Calculated properties

formula  symmetry  system  theory  remark  result  measured
fergusonite lutetium niobate  C2/c, No. 15  manganese atom occupying a niobium lattice site, 1 out of 4  HSE06  -  calculated widest band gap in the vicinity of the Fermi level 3.377 eV; calculated HOMO-LUMO gap 3.377 eV; M_tot per cell 2 Bohr magnetons; largest local spin magnetic moment μ_spin 1.717 Bohr magnetons  -
ordered Cd0.5Zn0.5Se0.25Te0.75  Pm, No. 6  -  PBEsol  -  calculated widest band gap in the vicinity of the Fermi level 0.724 eV; calculated HOMO-LUMO gap 0.724 eV  -
MgCdHgS3  Cm, No. 8  neutral mercury vacancy (site 2 of 2), simulation box of 24 atoms  r2SCAN  doubtful: the moment doesn't fit the electron count, so bands are partly filled on this k-mesh  calculated widest band gap in the vicinity of the Fermi level 1.272 eV; calculated HOMO-LUMO gap 0.000 eV  -
orthorhombic silver aluminate  -  phosphorus atom occupying an oxygen lattice site (3-fold site), 1 out of 16  HSE06  -  calculated widest band gap in the vicinity of the Fermi level 0.932 eV; calculated HOMO-LUMO gap 0.932 eV; M_tot per cell 1 Bohr magnetons; largest local spin magnetic moment μ_spin 0.295 Bohr magnetons  undoped AgAlO2 (orthorhombic β, Pna21): band gap = 2.95 eV
Cd2Zn4S3Te3  P3m1, No. 156  -  HSE06  -  calculated widest band gap in the vicinity of the Fermi level 0.805 eV; calculated HOMO-LUMO gap 0.805 eV  -
Sn3PtS4Se4  P3m1, No. 156  gallium atom occupying a tin lattice site (site 1 of 3), 1 out of 9  SG4  -  calculated widest band gap in the vicinity of the Fermi level 0.212 eV; calculated HOMO-LUMO gap 0.000 eV  -
Al3PAs2  C2  neutral Al vacancy (site 3 of 3), 48-atom cell  PBEsol+D3(BJ)  -  calculated widest band gap in the vicinity of the Fermi level 0.870 eV; calculated HOMO-LUMO gap 0.000 eV  -
GaAl2P3  P21, No. 4  -  HSE06  -  calculated widest band gap in the vicinity of the Fermi level 2.477 eV; calculated HOMO-LUMO gap 2.477 eV  -